First-principles data

r2SCAN-D4/SMD//B3LYP-D4 predicts that the Ge(OH)₃-OSiH₃ + H₃O⁺ acid hydrolysis reaction (aqueous, Ge-O cleavage, SiGe oxide cluster model) (no further explicit waters, etchant at 1 mol/L, associative path) (remark: this method missed its lab check; with so few waters the barrier may be far off) has a maximum Gibbs energy rise from the reactants or any minimum to a later transition state at 25 °C of 58.6 kJ/mol and a log10 of the reaction rate per bond in 1/s from the Eyring equation at 25 °C with 1 M etchant of 2.5.
RPBE//rev-vdW-DF2 predicts that the reaction SiBrCl2* → SiCl2* + Br* on Mo/Si-terminated tetragonal MoSi2(110) (remark: the top lies below the separated reactants or products) has an activation energy (E_a) relative to the adsorbed reactant state of -0.12 eV.
HSE06 gives an O vacancy holding one H (charge 0; as H on metal; the missing O was bonded to 1 In, 1 Ga and 2 Zn; nearest metals Ga at 1.6 Å, In at 2.0 Å, Zn at 2.6 Å, Zn at 2.7 Å and Zn at 2.7 Å) in amorphous 5:1:6 indium-gallium-zinc oxide (remark: not checked against measurements; a learned potential made the glass; it may ionize in a larger cell) an energy with respect to the mean of the two adjacent charge states (positive means this state is never stable) of 1.23 eV.
HSE06 on r2SCAN geometries gives an In atom (bonded to 5 O; to 6 O without the defect; 3.09 Å from the defect) at interstitial H (charge -1; as a hydroxyl; nearest metals Zn at 2.4 Å, Ga at 2.5 Å, Zn at 2.6 Å, Ga at 2.6 Å and In at 3.1 Å) in amorphous 1:4:1 indium-gallium-zinc oxide (remark: such values missed their lab check, which had only other elements; a learned potential made the glass; metals trap two of the electrons, and in HSE06 such forms are almost never as stable as charge +1; includes a lasting rearrangement of the glass) a ¹¹⁵In quadrupolar coupling constant C_Q of 119 MHz.